Simulation summary

Task: estimate the hybrid DFT (HSE06) result for O-vacancy defect near the interface between HfSiO<sub>4</sub> and Si(001) (0.4 Å into the amorphous HfSiO4 from interface 1, the upper (001) face of Si against HfSiO4, total charge 0, reaction: the O vacancy + H2 → 2 H on its cations) (remark: one path at one site in one model; not checked against measurements).
Answer: energy of the initial state with respect to the neutral site plus free H<sub>2</sub> 0.51 eV, ΔE<sub>TS</sub> vs. neutral site + H<sub>2</sub>(g) 1.39 eV and FS energy referenced to the separated reactants, neutral site and gas-phase H<sub>2</sub> 0.35 eV

Task: estimate the RPBE result for an O vacancy near the interface of amorphous HfO2 on amorphous SiO2 (model 2) (1.8 Å into the amorphous HfO2 from interface 1, total charge 0, reaction: among the atoms of the O vacancy + H2, a step that breaks Hf-O, Hf-O, Hf-H, Hf-H, Hf-O and Hf-O and forms Hf-H, Hf-H, Hf-O and Hf-H) (remark: one path at one site in one model; not checked against measurements).
Answer: energy of the initial state with respect to the neutral site plus free H<sub>2</sub> -0.46 eV and FS energy referenced to the separated reactants, neutral site and gas-phase H<sub>2</sub> -1.04 eV